- MgZnHfTiN$_{4}$ (space group #10), biaxially strained by +1.2% in the (001) plane: B1WC calculated band gap 1.83 eV
- MgV$_{2}$Cl$_{6}$ (space group #12): r²SCAN (remark: not the ground state) largest spin moment on one atom 2.621 μB
- In$_{2}$AlGaSe$_{6}$ (space group #1), at p = 6 GPa: PBEsol (remark: without LO-TO splitting) highest zone-center phonon 421 cm⁻¹
- NbZn (space group #11), constrained to the MoZn lattice: PBEsol phonon-limited resistivity at 300 K 20.8 μΩ cm